cyclo[CCCH$_2$CH$_2$CCHCH$_2$CH]* + O* → cyclo[CCCH$_2$CH$_2$CCCH$_2$CH]* + OH* on Ir(111) / rev-vdW-DF2 / C-H separation at the saddle point for the dissociating bond: 1.40 Å / H–O distance in the transition state, forming bond: 1.33 Å / abs(ν$_{imag}$) at the TS, rigid slab: 1671 cm^-1 / net adsorbate charge at the transition state from Bader analysis: -1.09 e / ΔZPE‡ (forward): -0.17 eV
adlayer of Cp on Sc/Si-terminated ScSi(010) (axes c < a < b), periodic surface cell of 1.16 square nanometres / rev-vdW-DF2 / WF at 3.4 per nm²: 3.81 eV / mean atoms-in-molecules (Bader) net charge per adsorbate at 3.4 per square nanometre: -0.68 e / WF at 4.3 per nm²: 4.35 eV / mean atoms-in-molecules (Bader) net charge per adsorbate at 4.3 per square nanometre: -0.66 e / WF at 5.2 per nm²: 4.53 eV / mean atoms-in-molecules (Bader) net charge per adsorbate at 5.2 per square nanometre: -0.62 e